Calculated properties

formula, symmetry, case, theory, remark, result
"Ca,W-codoped polar orthorhombic ZrO2 (Pca2₁) with 3.12% Ca and 3.12% W on the cation sites", -, "mechanically free, single Zr30CaWO64 SQS, monodomain, long axis as 1, polarization as 3, sign of P taken from the fluorite reference", PBEsol, not checked against measurements, stress-form piezoelectric constant (e33) -1.61 C/m2; stress-form piezoelectric constant (e31) -1.91 C/m2; stress-form piezoelectric constant (e32) -1.82 C/m2; stress-form piezoelectric constant (e15) -0.28 C/m2; stress-form piezoelectric constant (e24) 0.78 C/m2
wurtzite GaN, P63mc, "B on Ga's site next to interstitial Be, charge +2, Cs symmetry, local vibrational mode: the 7th highest of 13, mostly of atoms other than the defect's B and Be, in a phonon gap", r2SCAN, -, mode kinetic energy fraction on N at 1.80 Å from the defect's Be 0.42; mode kinetic energy fraction on N at 1.46 Å from the defect's B 0.24; mode kinetic energy fraction on N at 1.56 Å from the defect's B 0.04; mode kinetic energy fraction on N at 1.64 Å from the defect's Be 0.04; fraction of the mode's kinetic energy localized on the defect's B atom 0.04; fraction of the mode's kinetic energy localized on the defect's Be atom 0.03